Computed values

PBEsol run on BaMn2Ge2 in I4/mmm, no. 139 finished: formation energy = -0.26 eV atom⁻¹
LDA run on U3Ru2NiAl3 in P31m, no. 157, H_i^0 center, relative to the pure elements, supercell of 27 atoms finished: E_form = -0.36 eV
r2SCAN run on LaAuGaAl2, (100)-oriented film, approximately 9 Å in thickness, {100}-oriented with respect to the parent tetragonal axes finished: electron work function = 4.03 eV
HSE06 run on InAl4AsSb4 in R3m, no. 160, Sn_In center, 1-in-4 replacement finished: substitution energy E_sub = 1.07 eV
HSE06 run on TmCo2Ge2 in I4/mmm, no. 139 finished: calculated band gap = 0.00 eV
r²SCAN+rVV10 run on MnCuGa in P-62m, no. 189, (10-10) surface plane, 20.1 Å thin film (remark: doubtful: it includes the strain energy of another functional's geometry) finished: surface energy γ = 1.61 J/m^2
LDA run on SnGeSSe in P21/m, no. 11 finished: softest optical mode frequency at q = 0 (negative if unstable) = 36.71 cm^-1
PBEsol run on Co5Ni4CuAg2 in Cm, no. 8 finished: average distance d_avg from Cu to the 12 nearest atoms = 2.560 angstrom, average distance d_avg from Ag to the 12 nearest atoms = 2.597 angstrom
PBEsol+DMFT run on CrWMn2Rh12 in I4/mmm, no. 139 finished: calculated band gap = 0.00 eV
r2SCAN run on HfTiNi2GaBi in Fdd2, no. 43 finished: average volume per atom = 17.5 A^3/atom
r²SCAN+rVV10 run on NbMo3S4Se4 in P-6m2, no. 187, I_Se center (next to 3 Nb), 1-in-16 replacement finished: density of states N(E) averaged over approximately E_F ± 0.4 eV = 0.176 states/eV per atom
PBEsol run on GdVO4 in I41/amd, no. 141 finished: largest local spin magnetic moment μ_spin = 6.876 μ_B